{"formula": "Si(100)-(2×1):H, one H per surface dimer atom", "case": "reaction Si-H* + Cu(hfac)2 → Si-Cu(hfac)* + Hhfac (ligand exchange on a hydrogen-ended surface), surface cell area 1.18 nm²", "xc": "transition-state theory on rev-vdW-DF2//r2SCAN+rVV10", "remark": "not checked against measurements; crowded by its periodic images", "log10 of the rate constant of crossing the barrier in s⁻¹ (from the adsorbed state, 100 °C)": 0.6, "log10 of the rate constant of crossing the barrier in s⁻¹ (from the adsorbed state, 200 °C)": 3.2, "log10 of the rate constant of crossing the barrier in s⁻¹ (from the adsorbed state, 300 °C)": 5.0, "log10 of the rate constant of crossing the barrier in s⁻¹ (from the adsorbed state, 400 °C)": 6.2}
{"formula": "clean InN(0001)-2×2 with In adatoms", "case": "reaction Si2H6(g) → SiH3* + SiH3* (dissociative adsorption; SiH3 goes to the In adatom and SiH3 to the In rest atom) at an adatom and the nearest rest atom (bare In and bare In), 1.30 nm² cell", "xc": "transition-state theory on HSE06-D3(BJ)//r2SCAN+rVV10", "remark": "r2SCAN+rVV10 missed its lab check on barriers; a lower path may exist; its electronic state is in doubt; the surface has already gained unpaired spins", "log10 of the rate constant of crossing the barrier in s⁻¹ (from the adsorbed state, 400 °C)": 4.8, "log10 of the rate constant of crossing the barrier in s⁻¹ (from the adsorbed state, 550 °C)": 6.2, "log10 of the rate constant of crossing the barrier in s⁻¹ (from the adsorbed state, 700 °C)": 7.2}
{"formula": "hydroxylated (101) surface of α-cristobalite SiO2, 4.9 OH nm⁻², all single silanols", "case": "reaction O-SbBr2* + H2O → O-SbBr(OH)* + HBr (co-reactant's ligand exchange; following O-H* + SbBr3 → O-SbBr2* + HBr; the grafted Sb is bonded to one O of the surface), surface cell area 1.63 nm²", "xc": "transition-state theory on r2SCAN+rVV10", "remark": "this method missed its lab check on barriers; a barrierless path may exist; a lower path may exist; the products lie above the transition state", "log10 of the rate constant of crossing the barrier in s⁻¹ (from the adsorbed state, 300 °C)": 5.0, "log10 of the rate constant of crossing the barrier in s⁻¹ (from the adsorbed state, 400 °C)": 6.0}
{"formula": "4H-polytype SiC(0001) carrying one OH on every surface Si atom", "case": "reaction O-H* + InMe3 → O-InMe2* + CH4 (first ligand exchange), 0.98 nm² surface cell", "xc": "transition-state theory on HSE06-D3(BJ)//r2SCAN+rVV10 with a ωB97M-V cluster correction", "remark": "r2SCAN+rVV10 missed its lab check on barriers; on the hexagonally stacked one of this polytype's two terraces", "log10 of the rate constant of crossing the barrier in s⁻¹ (from the adsorbed state, 300 °C)": 7.6, "log10 of the rate constant of crossing the barrier in s⁻¹ (from the adsorbed state, 400 °C)": 8.3}
{"formula": "hydroxylated monoclinic HfO2(001), with 7.6 bridging OH per nm²", "case": "reaction O-H* + MgCp2 → O-Mg(C5H5)* + CpH (first ligand exchange), 1.06 nm² cell", "xc": "transition-state theory on r2SCAN+rVV10", "remark": "this method missed its lab check on barriers; a higher saddle may lie on the way", "log10 of the rate constant of crossing the barrier in s⁻¹ (from the adsorbed state, 100 °C)": 9.7, "log10 of the rate constant of crossing the barrier in s⁻¹ (from the adsorbed state, 200 °C)": 10.3, "log10 of the rate constant of crossing the barrier in s⁻¹ (from the adsorbed state, 300 °C)": 10.7, "log10 of the rate constant of crossing the barrier in s⁻¹ (from the adsorbed state, 400 °C)": 11.0}
{"formula": "hydroxylated wurtzite ZnO (0001) bearing 5.6 bridging OH/nm²", "case": "reaction O-H* + InCl3 → O-InCl2* + HCl (first ligand exchange), 1.08 nm² surface cell", "xc": "transition-state theory on r2SCAN+rVV10", "remark": "this method missed its lab check on barriers; the polar slab has an unscreened field; the products lie above the transition state; the saddle may be that of another motion", "log10 of the rate constant of crossing the barrier in s⁻¹ (from an intermediate, 100 °C)": -14.9, "log10 of the rate constant of crossing the barrier in s⁻¹ (from an intermediate, 200 °C)": -8.6, "log10 of the rate constant of crossing the barrier in s⁻¹ (from an intermediate, 300 °C)": -4.4, "log10 of the rate constant of crossing the barrier in s⁻¹ (from an intermediate, 400 °C)": -1.5}
{"formula": "fivefold-coordinated site on GaF3(01-12)", "case": "ligand transfer F* + B(CH3)3 → CH3* + BF(CH3)2, which hands CH3 to a top Ga atom (originally bonded to 5 F), surface unit cell of 2.01 nm²", "xc": "transition-state theory on HSE06-D3(BJ)//r2SCAN+rVV10", "remark": "r2SCAN+rVV10 missed its lab check on barriers; a lower path may exist; the products lie above the transition state", "log10 of the rate constant of crossing the barrier in s⁻¹ (from the adsorbed state, 150 °C)": 9.7, "log10 of the rate constant of crossing the barrier in s⁻¹ (from the adsorbed state, 250 °C)": 10.3, "log10 of the rate constant of crossing the barrier in s⁻¹ (from the adsorbed state, 350 °C)": 10.6}
{"formula": "β-Si3N4(10-10) with 4.5 NH2 and 4.5 NH per nm²", "case": "etch step (*N)3SiF + HF(g) + NH3(g) → (*N)2SiF2 + *NH + NH3(g) (HF breaking the Si-N back bond, with NH3 as the proton's relay), 1.32 nm² cell", "xc": "transition-state theory on RPBE//r2SCAN+rVV10", "remark": "r2SCAN+rVV10 missed its lab check on barriers", "log10 of the rate constant of crossing the barrier in s⁻¹ (from the adsorbed state, 25 °C)": -13.1, "log10 of the rate constant of crossing the barrier in s⁻¹ (from the adsorbed state, 250 °C)": -2.4, "log10 of the rate constant of crossing the barrier in s⁻¹ (from the adsorbed state, 600 °C)": 3.4}
{"formula": "otherwise unpassivated GaAs(110) surface", "case": "reaction SH* → S* + H* (decomposition of an adsorbed fragment; the group's H moves to a surface As atom that is bonded to its site) at two bonded surface atoms (Ga-SH and As-H), surface cell area 1.35 nm²", "xc": "transition-state theory on rev-vdW-DF2//r2SCAN+rVV10", "remark": "r2SCAN+rVV10 missed its lab check on barriers", "log10 of the rate constant of crossing the barrier in s⁻¹ (400 °C)": -0.6, "log10 of the rate constant of crossing the barrier in s⁻¹ (550 °C)": 1.8, "log10 of the rate constant of crossing the barrier in s⁻¹ (700 °C)": 3.5}
{"formula": "bare Ge(100), with buckled dimers (p(2×2))", "case": "reaction ZrCl4 → ZrCl3* + Cl* (dissociative adsorption), surface cell area 1.28 nm²", "xc": "transition-state theory on rev-vdW-DF2//r2SCAN+rVV10", "remark": "r2SCAN+rVV10 missed its lab check on barriers", "log10 of the rate constant of crossing the barrier in s⁻¹ (from the adsorbed state, 100 °C)": 10.0, "log10 of the rate constant of crossing the barrier in s⁻¹ (from the adsorbed state, 200 °C)": 10.6, "log10 of the rate constant of crossing the barrier in s⁻¹ (from the adsorbed state, 300 °C)": 10.9, "log10 of the rate constant of crossing the barrier in s⁻¹ (from the adsorbed state, 400 °C)": 11.2}
{"formula": "InAs(001)-β2(2×4), clean", "case": "reaction GaCl3(g) → GaCl2* + Cl* (dissociative adsorption; GaCl2 goes to the As atom and Cl to the In atom) at a threefold atom at the trench's edge and the dimer atom that it bears (bare In and bare As), surface cell area 2.96 nm²", "xc": "transition-state theory on rev-vdW-DF2//r2SCAN+rVV10", "remark": "r2SCAN+rVV10 missed its lab check on barriers; a lower path may exist", "log10 of the rate constant of crossing the barrier in s⁻¹ (from the adsorbed state, 400 °C)": 8.2, "log10 of the rate constant of crossing the barrier in s⁻¹ (from the adsorbed state, 550 °C)": 9.0, "log10 of the rate constant of crossing the barrier in s⁻¹ (from the adsorbed state, 700 °C)": 9.6}
{"formula": "hydroxylated Al2O3(0001) (α phase) with 5.1 terminal OH and 5.1 bridging OH per square nanometre", "case": "reaction O-H* + SiH(NMe2)3 → O-SiH(NMe2)2* + HNMe2 (first ligand exchange), surface cell area 1.37 nm²", "xc": "transition-state theory on ωB97M-V//r2SCAN+rVV10", "remark": "r2SCAN+rVV10 missed its lab check on barriers; a lower path may exist", "log10 of the rate constant of crossing the barrier in s⁻¹ (from the adsorbed state, 100 °C)": -1.1, "log10 of the rate constant of crossing the barrier in s⁻¹ (from the adsorbed state, 200 °C)": 1.8, "log10 of the rate constant of crossing the barrier in s⁻¹ (from the adsorbed state, 300 °C)": 3.7, "log10 of the rate constant of crossing the barrier in s⁻¹ (from the adsorbed state, 400 °C)": 5.0}